Relaxed structures from a DFT study of a vacancy of Ge next to interstitial O in SiGe (F-43m)

They can include metastable forms and reference structures, such as a clean host or a free molecule. Learned potentials proposed many of the starting structures, and made any amorphous part.

A periodic cell (Ge107OSi108, charge -1, net moment 1 μB), relaxed in HSE06:
216
Lattice="-0.0001 0 -16.6403 16.6402 0 0.0001 0 -16.6402 0" pbc="T T T"
Ge 8.333 -13.878 -16.619
Ge 13.846 -13.883 -16.606
Ge 11.084 -11.153 -16.58
Ge 16.635 -11.097 -16.637
Ge 13.858 -8.329 -16.637
Ge 11.105 -5.524 -16.618
Ge 8.338 -2.773 -16.626
Ge 13.866 -2.77 -16.627
Ge 11.097 -0.004 -16.616
Si 1.393 -15.252 -15.263
Si 6.923 -15.257 -15.255
Si 4.161 -12.478 -15.256
Si 1.382 -9.707 -15.252
Si 6.951 -9.719 -15.25
Si 4.169 -6.942 -15.255
Si 9.714 -6.93 -15.253
Si 15.242 -6.934 -15.252
Si 1.39 -4.17 -15.264
Si 6.935 -4.163 -15.257
Si 4.142 -1.392 -15.272
Si 12.487 -15.291 -15.195
Si 15.251 -12.487 -15.247
Si 12.477 -9.725 -15.241
Si 12.468 -4.112 -15.206
Si 9.725 -1.399 -15.22
Si 15.265 -1.389 -15.247
Si 9.729 -12.592 -15.141
Ge 0.019 -13.862 -13.872
Ge 5.541 -13.867 -13.866
Ge 2.78 -11.086 -13.867
Ge 8.333 -11.115 -13.855
Ge 13.846 -11.127 -13.851
Ge 5.565 -8.322 -13.866
Ge 11.095 -8.323 -13.863
Ge 16.623 -8.331 -13.865
Ge 2.764 -5.567 -13.874
Ge 8.338 -5.532 -13.867
Ge 13.866 -5.534 -13.864
Ge 0.014 -2.781 -13.875
Ge 5.504 -2.798 -13.892
Ge 2.772 -0.001 -13.873
Ge 8.274 -0.036 -13.878
Ge 11.165 -2.663 -13.757
Ge 13.892 -0.033 -13.828
Ge 11.074 -14.063 -13.671
Si 4.153 -15.253 -12.481
Si 15.279 -15.243 -12.49
Si 1.393 -12.471 -12.482
Si 6.923 -12.479 -12.477
Si 4.168 -9.701 -12.479
Si 9.717 -9.718 -12.473
Si 15.237 -9.722 -12.476
Si 1.377 -6.946 -12.481
Si 6.951 -6.927 -12.482
Si 12.477 -6.924 -12.48
Si 4.142 -4.178 -12.486
Si 15.265 -4.153 -12.483
Si 9.725 -4.126 -12.493
Si 1.391 -1.388 -12.482
Si 6.872 -1.417 -12.511
Si 12.487 -12.539 -12.443
Si 12.47 -1.18 -12.274
Si 9.552 -15.485 -12.249
Ge 2.772 -13.861 -11.092
Ge 8.274 -13.855 -11.057
Ge 13.891 -13.905 -11.06
Ge 0.001 -11.092 -11.09
Ge 5.546 -11.089 -11.086
Ge 11.097 -11.118 -11.089
Ge 2.776 -8.32 -11.094
Ge 8.332 -8.32 -11.094
Ge 13.858 -8.32 -11.094
Ge 5.545 -5.551 -11.102
Ge 0.001 -5.548 -11.097
Ge 11.097 -5.522 -11.098
Ge 2.772 -2.779 -11.095
Ge 8.274 -2.784 -11.13
Ge 13.892 -2.735 -11.127
Ge 0.008 0 -11.094
Ge 5.536 0 -11.094
O 9.886 0 -11.094
Si 12.469 -15.46 -9.914
Si 9.553 -1.155 -9.938
Si 1.391 -15.252 -9.705
Si 6.872 -15.222 -9.676
Si 4.142 -12.461 -9.701
Si 9.725 -12.514 -9.695
Si 15.265 -12.486 -9.704
Si 1.377 -9.693 -9.706
Si 6.951 -9.712 -9.705
Si 12.477 -9.716 -9.708
Si 4.168 -6.938 -9.708
Si 9.717 -6.921 -9.714
Si 15.237 -6.918 -9.711
Si 1.393 -4.169 -9.706
Si 6.923 -4.161 -9.711
Si 12.487 -4.101 -9.744
Si 4.153 -1.387 -9.707
Si 15.279 -1.396 -9.697
Ge 11.074 -2.577 -8.516
Ge 13.892 -16.607 -8.359
Ge 11.165 -13.977 -8.431
Ge 2.772 -16.638 -8.315
Ge 8.274 -16.604 -8.309
Ge 0.014 -13.859 -8.313
Ge 5.504 -13.842 -8.295
Ge 2.764 -11.073 -8.314
Ge 8.338 -11.108 -8.32
Ge 13.866 -11.106 -8.323
Ge 5.565 -8.317 -8.321
Ge 11.095 -8.317 -8.324
Ge 16.623 -8.309 -8.322
Ge 2.78 -5.553 -8.321
Ge 8.333 -5.525 -8.332
Ge 13.846 -5.513 -8.336
Ge 0.019 -2.778 -8.316
Ge 5.541 -2.772 -8.321
Si 9.725 -15.241 -6.968
Si 12.468 -12.528 -6.981
Si 9.729 -4.047 -7.046
Si 12.487 -1.349 -6.992
Si 15.265 -15.25 -6.94
Si 4.142 -15.248 -6.915
Si 1.39 -12.47 -6.924
Si 6.935 -12.476 -6.93
Si 4.169 -9.698 -6.932
Si 9.714 -9.709 -6.934
Si 15.242 -9.706 -6.935
Si 1.382 -6.932 -6.935
Si 6.952 -6.921 -6.937
Si 12.478 -6.915 -6.946
Si 4.161 -4.162 -6.932
Si 15.251 -4.153 -6.94
Si 1.393 -1.388 -6.924
Si 6.923 -1.383 -6.933
Ge 11.097 -16.636 -5.572
Ge 8.338 -13.866 -5.561
Ge 13.866 -13.869 -5.56
Ge 11.105 -11.116 -5.569
Ge 13.858 -8.311 -5.55
Ge 11.084 -5.486 -5.607
Ge 16.635 -5.543 -5.55
Ge 8.333 -2.761 -5.568
Ge 13.846 -2.757 -5.581
Ge 0.001 -16.637 -5.545
Ge 5.546 -16.632 -5.543
Ge 2.764 -13.86 -5.527
Ge 5.553 -11.088 -5.542
Ge 16.631 -11.089 -5.542
Ge 2.773 -8.317 -5.548
Ge 8.33 -8.316 -5.549
Ge 5.555 -5.545 -5.548
Ge 2.78 -2.773 -5.54
Si 6.951 -15.252 -4.166
Si 12.477 -15.254 -4.169
Si 4.169 -12.478 -4.151
Si 9.714 -12.48 -4.163
Si 15.242 -12.482 -4.159
Si 1.387 -9.706 -4.16
Si 6.942 -9.702 -4.156
Si 12.477 -9.714 -4.167
Si 4.163 -6.931 -4.162
Si 9.717 -6.908 -4.185
Si 15.251 -6.932 -4.161
Si 1.382 -4.158 -4.161
Si 6.952 -4.156 -4.173
Si 12.478 -4.147 -4.178
Si 4.168 -1.385 -4.155
Si 9.717 -1.379 -4.172
Si 15.237 -1.382 -4.175
Si 1.377 -15.253 -4.147
Ge 5.565 -13.868 -2.771
Ge 11.095 -13.871 -2.771
Ge 16.623 -13.869 -2.763
Ge 2.773 -11.094 -2.771
Ge 8.33 -11.095 -2.77
Ge 13.858 -11.097 -2.765
Ge 5.548 -8.32 -2.774
Ge 11.093 -8.32 -2.774
Ge 16.638 -8.32 -2.773
Ge 2.773 -5.545 -2.777
Ge 8.33 -5.545 -2.777
Ge 13.858 -5.543 -2.782
Ge 5.565 -2.772 -2.776
Ge 11.095 -2.769 -2.776
Ge 16.623 -2.771 -2.784
Ge 2.776 0 -2.774
Ge 8.333 0 -2.774
Ge 13.858 0 -2.773
Si 4.168 -15.254 -1.392
Si 9.717 -15.26 -1.375
Si 15.237 -15.257 -1.372
Si 1.382 -12.482 -1.386
Si 6.952 -12.483 -1.374
Si 12.478 -12.493 -1.369
Si 4.163 -9.709 -1.385
Si 9.718 -9.732 -1.362
Si 15.251 -9.708 -1.386
Si 1.387 -6.934 -1.387
Si 6.942 -6.938 -1.391
Si 12.477 -6.926 -1.38
Si 4.169 -4.161 -1.396
Si 9.714 -4.159 -1.384
Si 15.242 -4.158 -1.388
Si 1.377 -1.387 -1.4
Si 6.951 -1.388 -1.381
Si 12.477 -1.386 -1.378
Ge 2.78 -13.867 -0.007
Ge 5.555 -11.095 0.001
Ge 2.773 -8.323 0.001
Ge 8.33 -8.323 0.002
Ge 5.553 -5.552 -0.005
Ge 16.631 -5.551 -0.005
Ge 2.764 -2.78 -0.02
Ge 0.001 -0.003 -0.002
Ge 5.546 -0.008 -0.004

A periodic cell (Ge107OSi108, charge -1, net moment 1 μB), relaxed in HSE06:
216
Lattice="-0.0001 0 -16.6403 16.6402 0 0.0001 0 -16.6402 0" pbc="T T T"
Ge 11.072 -16.635 -16.636
Ge 8.318 -8.308 -16.638
Ge 5.556 -5.563 -16.636
Ge 0.006 -5.534 -16.635
Ge 11.113 -5.532 -16.635
Ge 2.854 -2.804 -16.62
Ge 13.89 -2.713 -16.616
Ge 2.7 -14.055 -16.455
Si 16.401 -16.123 -16.123
Si 6.928 -15.255 -15.256
Si 4.16 -12.529 -15.302
Si 9.688 -12.468 -15.253
Si 15.211 -12.506 -15.273
Si 1.378 -9.735 -15.261
Si 6.926 -9.703 -15.259
Si 12.481 -9.708 -15.259
Si 4.143 -6.934 -15.255
Si 9.716 -6.925 -15.253
Si 15.261 -6.931 -15.254
Si 1.385 -4.131 -15.258
Si 12.434 -15.239 -15.239
Si 6.929 -4.162 -15.25
Si 12.5 -4.135 -15.246
Si 9.695 -1.391 -15.249
Si 4.158 -1.347 -15.223
Si 15.201 -1.284 -15.16
Ge 16.561 -14.219 -14.219
Ge 2.703 -16.458 -14.052
Ge 5.549 -13.863 -13.865
Ge 11.061 -13.854 -13.854
Ge 2.762 -11.164 -13.911
Ge 8.31 -11.082 -13.863
Ge 13.862 -11.102 -13.868
Ge 0.003 -8.332 -13.875
Ge 5.516 -8.34 -13.872
Ge 11.101 -8.316 -13.867
Ge 8.306 -5.563 -13.865
Ge 2.761 -5.533 -13.868
Ge 13.881 -5.536 -13.866
Ge 5.548 -2.762 -13.867
Ge 11.067 -2.792 -13.861
Ge 0.014 -2.714 -13.866
Ge 8.313 0 -13.864
Ge 13.741 -0.009 -13.788
Si 1.345 -12.705 -12.706
Si 1.441 -1.293 -12.558
Si 4.161 -15.3 -12.529
Si 9.688 -15.253 -12.468
Si 15.211 -15.273 -12.507
Si 6.932 -12.481 -12.482
Si 12.468 -12.477 -12.478
Si 4.124 -9.75 -12.501
Si 9.706 -9.701 -12.481
Si 15.259 -9.728 -12.492
Si 1.382 -6.936 -12.486
Si 6.909 -6.95 -12.485
Si 12.496 -6.934 -12.482
Si 9.693 -4.184 -12.474
Si 4.155 -4.147 -12.484
Si 15.27 -4.135 -12.492
Si 6.941 -1.396 -12.473
Si 12.404 -1.416 -12.432
Ge 2.762 -13.91 -11.164
Ge 0.014 -11.222 -11.222
Ge 8.31 -13.862 -11.083
Ge 13.861 -13.867 -11.102
Ge 5.533 -11.103 -11.103
Ge 11.088 -11.089 -11.089
Ge 2.763 -8.343 -11.111
Ge 8.31 -8.322 -11.096
Ge 13.882 -8.329 -11.095
Ge 5.531 -5.551 -11.099
Ge 11.1 -5.555 -11.091
Ge 0.002 -5.538 -11.1
Ge 8.322 -2.784 -11.085
Ge 13.864 -2.775 -11.091
Ge 2.762 -2.736 -11.127
Ge 5.551 -0.004 -11.103
Ge 11.058 0.001 -11.063
Ge 16.635 -0.004 -11.132
Si 4.125 -12.5 -9.75
Si 1.371 -9.778 -9.778
Si 1.378 -15.26 -9.736
Si 6.926 -15.258 -9.703
Si 12.48 -15.258 -9.708
Si 9.706 -12.481 -9.701
Si 15.259 -12.491 -9.728
Si 6.922 -9.714 -9.715
Si 12.484 -9.706 -9.707
Si 4.147 -6.948 -9.717
Si 9.703 -6.937 -9.709
Si 15.26 -6.932 -9.709
Si 6.923 -4.168 -9.707
Si 12.486 -4.165 -9.701
Si 1.392 -4.143 -9.724
Si 4.158 -1.384 -9.716
Si 9.693 -1.394 -9.683
Si 15.261 -1.383 -9.72
Ge 0.007 -8.354 -8.354
Ge 8.318 -16.638 -8.309
Ge 0.003 -13.874 -8.332
Ge 5.516 -13.871 -8.34
Ge 11.101 -13.866 -8.317
Ge 2.763 -11.11 -8.343
Ge 8.31 -11.096 -8.322
Ge 13.882 -11.094 -8.33
Ge 5.541 -8.325 -8.325
Ge 11.093 -8.32 -8.321
Ge 2.768 -5.548 -8.333
Ge 8.32 -5.548 -8.321
Ge 13.875 -5.546 -8.31
Ge 0.001 -2.771 -8.324
Ge 5.539 -2.774 -8.323
Ge 11.104 -2.773 -8.31
Ge 2.763 0.001 -8.332
Ge 13.876 0 -8.323
Si 6.909 -12.485 -6.95
Si 4.143 -15.254 -6.934
Si 9.716 -15.253 -6.926
Si 15.261 -15.253 -6.932
Si 1.382 -12.486 -6.937
Si 12.496 -12.481 -6.934
Si 4.147 -9.716 -6.949
Si 9.703 -9.709 -6.938
Si 15.26 -9.709 -6.933
Si 1.384 -6.943 -6.943
Si 6.931 -6.937 -6.938
Si 12.481 -6.932 -6.932
Si 4.155 -4.166 -6.937
Si 9.711 -4.161 -6.933
Si 15.26 -4.15 -6.921
Si 1.385 -1.384 -6.933
Si 6.934 -1.389 -6.938
Si 12.496 -1.383 -6.923
Ge 5.556 -16.635 -5.563
Ge 8.306 -13.865 -5.563
Ge 5.532 -11.098 -5.552
Ge 11.101 -11.09 -5.556
Ge 0.006 -16.635 -5.535
Ge 11.113 -16.634 -5.533
Ge 2.761 -13.867 -5.534
Ge 13.882 -13.866 -5.536
Ge 0.002 -11.1 -5.538
Ge 2.768 -8.332 -5.549
Ge 8.32 -8.32 -5.548
Ge 13.875 -8.31 -5.547
Ge 0.012 -5.53 -5.53
Ge 5.547 -5.549 -5.55
Ge 11.1 -5.542 -5.543
Ge 2.775 -2.771 -5.547
Ge 8.326 -2.771 -5.549
Ge 13.885 -2.757 -5.52
Si 6.929 -15.249 -4.163
Si 9.693 -12.474 -4.184
Si 6.923 -9.707 -4.169
Si 12.486 -9.701 -4.165
Si 4.155 -6.936 -4.167
Si 9.711 -6.932 -4.161
Si 15.26 -6.921 -4.151
Si 6.942 -4.164 -4.165
Si 12.487 -4.152 -4.153
Si 4.189 -1.392 -4.184
Si 9.714 -1.383 -4.16
Si 1.385 -15.257 -4.132
Si 12.501 -15.245 -4.135
Si 4.155 -12.483 -4.148
Si 15.27 -12.492 -4.135
Si 1.392 -9.723 -4.143
Si 1.388 -4.116 -4.117
Si 15.269 -1.361 -4.118
Ge 2.854 -16.618 -2.803
Ge 5.548 -13.866 -2.763
Ge 11.067 -13.861 -2.793
Ge 8.322 -11.084 -2.784
Ge 13.864 -11.091 -2.775
Ge 0.001 -8.324 -2.771
Ge 5.539 -8.323 -2.774
Ge 11.104 -8.31 -2.773
Ge 2.775 -5.546 -2.772
Ge 8.326 -5.548 -2.772
Ge 13.885 -5.519 -2.757
Ge 5.56 -2.779 -2.779
Ge 11.098 -2.767 -2.767
Ge 8.318 0 -2.781
Ge 13.891 -16.615 -2.713
Ge 0.015 -13.865 -2.714
Ge 2.762 -11.127 -2.736
Ge 0.037 -2.681 -2.682
Si 9.695 -15.249 -1.391
Si 6.941 -12.472 -1.397
Si 12.404 -12.432 -1.416
Si 4.158 -9.716 -1.384
Si 9.693 -9.683 -1.395
Si 15.261 -9.719 -1.383
Si 1.385 -6.932 -1.384
Si 6.934 -6.937 -1.39
Si 12.496 -6.923 -1.383
Si 4.19 -4.184 -1.392
Si 9.714 -4.16 -1.383
Si 15.269 -4.118 -1.362
Si 6.94 -1.389 -1.389
Si 12.475 -1.372 -1.373
Si 4.157 -15.221 -1.347
Si 15.202 -15.159 -1.285
Si 1.442 -12.558 -1.293
Si 1.568 -1.326 -1.326
O 1.035 -0.222 -0.221
Ge 8.313 -13.864 -0.001
Ge 13.741 -13.788 -0.009
Ge 5.551 -11.102 -0.004
Ge 11.058 -11.063 0
Ge 16.635 -11.132 -0.004
Ge 2.763 -8.332 0.001
Ge 13.876 -8.323 0
Ge 8.318 -2.78 -0.001
Ge 5.552 -0.008 -0.01
